First-principles data

[r²SCAN+rVV10//rev-vdW-DF2] reaction 2 TiI4(g) + SiCl4(g) + 4 H2(g) → TiSi(s) + TiCl4(g) + 8 HI(g) (remark: this method missed its lab check, putting depositions too far uphill): ΔEel for the reaction = 5.98 eV, Gibbs free energy of reaction at 200 °C and 1 bar partial pressure of each gas = 4.27 eV, Gibbs free energy of reaction at 300 °C and 1 bar partial pressure of each gas = 3.96 eV, Gibbs free energy of reaction at 400 °C and 1 bar partial pressure of each gas = 3.66 eV
[r²SCAN+rVV10] α-cristobalite SiO2(101) with 4.9 single silanols per nm², band of the O-H stretch of weakly hydrogen-bonded OH bonded to Si (the higher in wavenumber of 2 such; 2 modes per cell) at the reacting site after the step O-H* + HfBr4 → O-HfBr3* + HBr, 1.6 nm² cell (remark: the product may have lower forms): mean bond distance of the stretching bonds = 0.964 Å, Cartesian IFC between the bonded atoms in the bond direction = 48.8 eV/Å², hydrogen-bond length from H to Br or O = 2.57 Å
[rev-vdW-DF2] O/TiN(100) adlayer system with atomic O on the mixed N/Ti termination, A = 1.07 nm² (remark: not checked against measurements; may be far too high, as forms that rebuild the surface were set aside): adlayer formation energy per adsorbate at 7.5/nm², with gas-phase O₂ as the reference state = -2.31 eV
[DFT (PBEsol)] copper (#225), silver impurity atom on the (100) facet, (9 1̄ 1) vicinal slab, no reconstruction, steps ∥ [011], terraces 11.4 Å across, 1 Ag/7.6 Å of step, Ag-for-Cu substitution in the surface layer at mid-terrace (remark: converged only to about 0.04 eV): work-function shift Δφ with respect to the clean surface = -0.01 eV
[LAK on r²SCAN geometries] amorphous In-Ga-Zn-O (In:Ga:Zn = 1:1:4), In atom (neighbours O at 2.03, 2.03, 2.08 and 2.12 Å; nearest metal Zn at 3.13 Å; 2.14 Å from the defect) at an O vacancy (charge +1; the missing O was bonded to 1 In and 3 Zn; nearest metals Zn at 1.7 Å, Zn at 1.9 Å, In at 2.1 Å, Zn at 2.5 Å and Ga at 3.6 Å) (remark: a learned potential made the glass; it may ionize in a larger cell; this form is never the stable one in HSE06): site-projected s spin magnetisation (PAW sphere) = 0.011 electrons, np↑ − np↓ within the atomic PAW sphere = 0.012 electrons, d-orbital spin population in the atom's PAW sphere = 0.010 electrons
[HSE06 on r²SCAN geometries] amorphous In-Ga-Zn oxide (In:Ga:Zn = 2:1:1), O atom (bonded to 2 In and 1 Ga at 1.84 to 2.13 Å), defect-free, quenched sample 5 (remark: such values missed their lab check; a learned potential made the glass): ¹⁷O quadrupole coupling constant (C_Q) = 4.68 MHz
[rev-vdW-DF2] PF* on the Mo/N-terminated β-Mo₂N(001) surface (remark: some starts fell apart, so it may be short-lived): net Bader charge of the adsorbate = -0.71 e, ΔΦ (after minus before adsorption) at one adsorbate per 1.08 nm² = 0.54 eV, maximum harmonic vibrational wavenumber of the adsorbate = 703 1/cm
[hybrid DFT (HSE06)] an O vacancy with added H near the interface of amorphous Al2O3 on amorphous InGa3Zn2O8, 5.2 Å into the amorphous Al2O3 from interface 1 (remark: one site in one model; shallow levels aren't counted; the passivant doesn't stay bonded at the defect): equilibrium trap charge state with EF at Ev of a-InGa₃Zn₂O₈ = 3 e, thermodynamically stable charge state for EF at the a-InGa₃Zn₂O₈ CBM = 1 e
[ωB97M-V//ωB97X-D3(BJ)] the gas-phase dissociative electron attachment e⁻ + SiHFI2 → SiHI2⁻ + F (remark: not checked against measurements): thermochemical threshold at 0 K = 3.46 eV
[hybrid DFT (HSE06)] ZrO₂ in the polar orthorhombic Pca2_1 phase, no applied stress or strain: εr^S (static, mean) = 24.8, clamped static relative permittivity along a (long axis) = 21.0, ε22(0), electronic plus ionic, at fixed strain = 26.8, clamped static relative permittivity along the polar axis c = 26.5
[PBE0-D3(BJ)/SMD//B3LYP-D4] cleavage of the Si–O bond by aqueous HF₂⁻ in the Si(OSiH₃)₂(OH)-OSiH₃ cluster model of SiO₂, 3 additional explicit H₂O, etchant at 1 mol L⁻¹, associative reaction path (remark: this method missed its lab check; the change with temperature is unreliable): base-10 logarithm of the per-bond Eyring rate in s⁻¹ at 80 °C and an etchant concentration of 1 mol L⁻¹ = 3.3
[ωB97X-D3(BJ)] the gas-phase protolysis WOF4 + HI → WOF3I + HF: ΔS_rxn at 298 K and 1 bar = 8.9 J/(mol K), zero-point vibrational energy contribution to the heat of reaction = 5.6 kJ mol⁻¹